Calculated properties

cubic Fe2 Mn1 Si1 (Pm$\bar{3}$m)
functional: r2SCAN
remark: not the ground state; doubtful
heat of formation: -0.1 eV per atom

orthorhombic In5 Zn1 (Cmmm)
functional: r2SCAN
heat of formation: 0.1 eV per atom

tetragonal Ag2 Ni1 Pd9 (P4/mmm)
functional: PET-OMat-S (machine-learned potential)
heat of formation: 0.0 eV per atom

Hf4NiAs (P4/mcc)
functional: PBEsol
heat of formation: -0.6 eV per atom

niningerite (MgS)
functional: PBEsol
heat of formation: -1.5 eV per atom
measured: formation enthalpy = -82 kcal/mol

BaSrZn2 (R3m)
functional: SOGGA
heat of formation: -0.1 eV per atom

NbMnIrAl (F-43m)
functional: OFR2
heat of formation: -0.6 eV per atom

LaIrCoO6 (P312)
functional: BLYP
remark: doubtful: it includes the strain energy of another functional's geometry
heat of formation: -1.7 eV per atom

hexagonal Ca1 Mg1 O1 S1 (P6$_{3}$mc)
functional: r2SCAN
heat of formation: -2.5 eV per atom

cubic Fe1 Ge1 Rh1 Ti1 (F$\bar{4}$3m)
functional: mBEEF
heat of formation: -0.7 eV per atom

tetragonal Ba2 Nb1 O6 Ta1 (P4/mmm)
functional: PBEsol
heat of formation: -3.0 eV per atom

rhombohedral Bi1 O6 Sb1 Y2 (R3)
functional: PBEsol
heat of formation: -2.4 eV per atom